DFT results

KTl2F7 (Cmmm) by HSE06 → unit-cell parameter a 6.900 angstrom, lattice parameter b 11.20 angstrom, lattice parameter c 4.319 angstrom, theoretical density 5.778 g/cc, average nearest-neighbor distance 2.273 angstrom, average distance d$_{avg}$ from Tl to the 7 nearest atoms 2.210 angstrom
Pb$_2$BaBr$_3$I$_3$ (P$\bar{6}$, #174) by PET-OMat-S+D3(BJ) (machine-learned potential) (remark: doubtful: the cell and its end members may not have kept one structure) → excess enthalpy over a mechanical mixture of P$\bar{6}$2m BaBrI and P$\bar{6}$2m PbBrI 7.403 meV atom⁻¹
Sc2PdAu (P4/mmm), (110) surface, 7.0 Å film by HISS → workfunction 3.5 eV
CrSCl (Pmmn, #59), nanosheet, 2 monolayers by vdW-DF → total magnetic moment per atom 1.0 μB/atom
Hg$_2$CdSTe$_2$ (Imm2, #44), (100) surface plane, 4.5 Å slab by HSE06 → calculated smallest valence-to-conduction band gap at the same k-point 1.696 eV
CaSiN$_2$ (Pna2$_1$, #33), Ge atom occupying a N lattice site (site 2 of 2), substituted fraction x = 1/16 by DD-PBE0 → calculated highest occupied to lowest unoccupied eigenvalue gap 1.954 eV, net spin magnetisation per cell 1 Bohr magnetons, maximum spin magnetic moment on a single atom 0.261 Bohr magnetons
SrTiSb2 (R-3m), (11-20) surface, 6.2 Å film by r²SCAN → D(E) averaged from about 0.2 eV below to about 0.2 eV above E$_F$ 0.853 states/eV per atom
D03 AlCu$_3$, Sb atom occupying an Al lattice site, substituted fraction x = 1/8 by PBEsol → substitution energy E$_{sub}$ 1.5 eV
K6CuSi2O8 (P-1), S substituting for O (site 3 of 4), 4.17% S by PBEsol+U+D3(BJ) → calculated maximum gap around the Fermi energy 1.285 eV, calculated highest occupied to lowest unoccupied eigenvalue gap 1.285 eV
W$_4$Ti$_2$CN$_5$ (P3m1, #156), neutral Ti vacancy defect (next to 6 N), supercell of 48 atoms by PBEsol → D(E) averaged from about 0.4 eV below to about 0.4 eV above E$_F$ 0.444 states/eV per atom
Ir$_5$Ta (Cmmm, #65), (100) surface plane, 3.9 Å slab by r²SCAN → calculated band gap 0.0 eV
Mo$_3$Ta$_2$ (R$\bar{3}$m, #166) by r²SCAN → formation energy per atom -0.2 eV per atom